derived from HSE06+D3, and from the study of self-trapping (r2SCAN, with the carrier's self-interaction removed), with any spin-orbit correction gives KNbB2O6 (space group Pmn21) a calculated band gap, with any spin-orbit shift, less the depth of the self-trapped hole's level of 2.37 eV. derived from HSE06, and from the study of self-trapping (r2SCAN, with the carrier's self-interaction removed), with any spin-orbit correction predicts that Sr3(BO3)2 (space group R-3c) has a calculated band gap, with any spin-orbit shift, less the depth of the self-trapped hole's level of 4.16 eV. derived from HSE06, and from the study of self-trapping (r2SCAN+rVV10, with the carrier's self-interaction removed), with any spin-orbit correction gives zinc-blende MgSe (space group F-43m) a calculated band gap, with any spin-orbit shift, less the depth of the self-trapped hole's level of 2.85 eV. derived from HSE06, and from the study of self-trapping (r2SCAN, with the carrier's self-interaction removed), with any spin-orbit correction gives orthorhombic Bi2SiO5 (space group Cmc21) a calculated band gap, with any spin-orbit shift, less the depth of the self-trapped hole's level of 2.53 eV. derived from HSE06, and from the study of self-trapping (r2SCAN, with the carrier's self-interaction removed), with any spin-orbit correction predicts that the yttrium gallium oxide Y3GaO6 (space group Cmc21) has a calculated band gap, with any spin-orbit shift, less the depth of the self-trapped hole's level of 3.57 eV. derived from HSE06, and from the study of self-trapping (r2SCAN, with the carrier's self-interaction removed), with any spin-orbit correction gives CaFe2O4-type SrIn2O4 a calculated band gap, with any spin-orbit shift, less the depth of the self-trapped hole's level of 2.10 eV. derived from HSE06, and from the study of self-trapping (r2SCAN+rVV10, with the carrier's self-interaction removed), with any spin-orbit correction gives Ge7F16 (space group Cc) a calculated band gap, with any spin-orbit shift, less the depth of the self-trapped hole's level of 2.04 eV. derived from HSE06, and from the study of self-trapping (r2SCAN+rVV10, with the carrier's self-interaction removed), with any spin-orbit correction predicts that GeF2 (space group P212121) has a calculated band gap, with any spin-orbit shift, less the depth of the self-trapped hole's level of 2.18 eV. derived from HSE06, and from the study of self-trapping (r2SCAN, with the carrier's self-interaction removed), with any spin-orbit correction predicts that AgC3ON3 (space group Pbca) has a calculated band gap, with any spin-orbit shift, less the depth of the self-trapped hole's level of 2.57 eV. derived from HSE06, and from the study of self-trapping (r2SCAN+rVV10, with the carrier's self-interaction removed), with any spin-orbit correction predicts that AlS (space group R-3m) has a calculated band gap, with any spin-orbit shift, less the depth of the self-trapped hole's level of 1.67 eV. derived from HSE06, and from the study of self-trapping (r2SCAN, with the carrier's self-interaction removed), with any spin-orbit correction predicts that the zirconium tin oxide Zr3SnO8 (space group P2) has a calculated band gap, with any spin-orbit shift, less the depth of the self-trapped hole's level of 3.26 eV. derived from HSE06, and from the study of self-trapping (r2SCAN, with the carrier's self-interaction removed), with any spin-orbit correction gives pyrite-type ZnO2 a calculated band gap, with any spin-orbit shift, less the depth of the self-trapped hole's level of 4.03 eV.